We ran PBE on AlGaSe3 (C2/m, no. 12) ((001)-plane biaxial strain: +1%) and found that its E_strain is 1.564 meV atom⁻¹ and its mean in-plane normal stress in the tension-positive convention is 1.259 GPa.

We ran r2SCAN on ThCu2Sn2 (P4/nmm) (+1% biaxial strain in the (001) plane) and found that its E_strain is 1.007 meV atom⁻¹ and its mean in-plane normal stress in the tension-positive convention is 0.814 GPa.

We ran MACE-MPA-0 (machine-learned potential) on Al2InN4Sc (I-4, no. 82) ((001)-plane biaxial strain: +1%) and found that its E_strain is 1.136 meV atom⁻¹ and its mean in-plane normal stress in the tension-positive convention is 1.389 GPa.

When Bi4CaCd4Sr (P2/m, no. 10) ((001)-plane biaxial strain: +1.5%) is calculated with PBEsol, the E_strain is 2.276 meV atom⁻¹ and the mean in-plane normal stress in the tension-positive convention is 0.904 GPa.

We ran r2SCAN+rVV10 on ordered W0.5Mo0.5Te2 (P-6m2, no. 187) (uniaxially strained by +1.6% along [1-100]) and found that its E_strain is 2.491 meV atom⁻¹ and its axial stress under uniaxial loading (tensile positive) is 1.920 GPa.

When Cd4Hg2SSe5 (P3m1, no. 156) ((11-20)-plane biaxial strain: +1.6%, cell clamped out of plane) is calculated with PBE+D3(BJ), the E_strain is 4.258 meV atom⁻¹ and the mean in-plane normal stress in the tension-positive convention is 1.652 GPa.

When RuCoAl2 (I4/mmm) (+2% uniaxial strain along [100]) is calculated with MACE-MPA-0 (machine-learned potential), the E_strain is 4.629 meV atom⁻¹ and the axial stress under uniaxial loading (tensile positive) is 5.842 GPa.

When Ge4S3Sn4Te9 (P1, no. 1) (uniaxially strained by -1.5% along [100]) is calculated with LDA (remark: doubtful: it includes the strain energy of another functional's geometry), the E_strain is -2.284 meV atom⁻¹.

We ran PET-OMat-S (machine-learned potential) on ScZnAlO4 (R3m) (-3.6% biaxial strain in the (0001) plane, other dimensions held) and found that its E_strain is 38.65 meV atom⁻¹ and its mean in-plane normal stress in the tension-positive convention is -16.79 GPa.

We ran SevenNet-l3i5 (machine-learned potential) on ordered NiSe0.5S0.5 (P-6m2, no. 187) (uniaxially strained by +3% along [1-100]) and found that its E_strain is -0.363 meV atom⁻¹ and its axial stress under uniaxial loading (tensile positive) is -0.491 GPa.

When AuCu4Y (F-43m, no. 216) ((001)-plane biaxial strain: +4.5%, cell clamped out of plane) is calculated with SevenNet-l3i5 (machine-learned potential), the E_strain is 44.33 meV atom⁻¹ and the mean in-plane normal stress in the tension-positive convention is 9.198 GPa.

When NbV4Si3 (I4/mcm) (+1.2% biaxial strain in the (001) plane) is calculated with PET-OMAD-S (machine-learned potential), the E_strain is 4.879 meV atom⁻¹ and the mean in-plane normal stress in the tension-positive convention is 4.773 GPa.